When an O atom (in C2H6GaO3; bonded to 2 O) of the adsorbed product of the step O-GaMe2* + O3 → O-GaMe(OOOMe)* (earlier: GaMe3 binds at O-H and loses Me as CH4) on α-cristobalite SiO2 (101) with silanol number αOH = 4.9 nm⁻² (single silanols) (coverage 0.61 per nm²) is calculated with PBEsol ΔSCF on r2SCAN+rVV10 geometries (remark: its lab check passed, but had no case like this; the product may have lower forms; less sure, as electrons probably drifted into a level that the hole pulls down), the BE(O 1s) relative to E_vac of the surface prior to adsorption (single-line experimental calibration) is 540.14 eV and the O 1s CLS relative to the substrate component is 2.20 eV. We ran PBEsol ΔSCF on r2SCAN+rVV10 geometries on a surface O atom (bonded to 2 Hf, and to Hf of the adsorbate; 0.1 Å below the adsorbate-free surface's top heavy atom; one of 2 alike) beside the adsorbed product of the step O-H* + O-Hf(C5H5)(NMe2)2* → (O)2Hf(C5H5)(NMe2)* + HNMe2 (earlier: HfCp(NMe2)3 binds at O-H and loses NMe2 as HNMe2) on monoclinic HfO2(001) hydroxylated to 7.6 bridged OH groups/nm² (coverage 0.95 per nm²) (remark: its lab check passed, but had no case like this; the product may have lower forms) and found that its BE(O 1s) relative to E_vac of the surface prior to adsorption (single-line experimental calibration) is 535.13 eV and its O 1s CLS relative to the substrate component is -0.27 eV.